DFT results

1. Ni8AgAu3 (P-6m2, #187), using the Ni8AgIn3 cell parameters: HLE17 net magnetic moment μ 0.29 Bohr magnetons per atom
2. Mn2PtAl3 (Pmmm, #47), 90° spin spiral: r²SCAN (remark: doubtful: it relaxed to a cell whose proportions differ from the given one's by over 8%) net magnetic moment μ 0.00 Bohr magnetons per atom